Computed values

Formula, Space group, Theory, Result
MgPd2ZnAl2, "P-3m1, no. 164", DFT (r2SCAN), field gradient Vzz (Mg) 0.37 ×10²¹ V/m²; field gradient's asymmetry (Mg) 0.00; quadrupole coupling size (Mg) 1.77 MHz; highest NQR line (Mg) 0.532 MHz; field gradient Vzz (Pd) 0.18 ×10²¹ V/m²; field gradient's asymmetry (Pd) 0.00
Y8AsTe4S3, R-3m, r2SCAN+rVV10, "band centre from the Fermi level (filled shells, Te 5s) -12.48 eV; electrons per atom (filled shells, Te 5p) 4.6; band centre from the Fermi level (filled shells, Te 5p) -4.06 eV; electrons per atom (filled shells, S 3p) 4.6; band centre from the Fermi level (filled shells, S 3p) -5.60 eV"
Ca2MgPd3Ga4, "P-4m2, no. 115", DFT (r2SCAN), plasma frequency 5.36 eV; rms Fermi velocity 6.58 ×10⁵ m/s; resistivity times mean free path 11.6 ×10⁻¹⁶ Ω m²; lowest plasma frequency 3.54 eV; highest plasma frequency 6.07 eV; resistivity times mean free path along best axis 9.08 ×10⁻¹⁶ Ω m²
CdHfCl6, "P-31c, no. 163", hybrid DFT (HSE06), calculated band gap 5.1 eV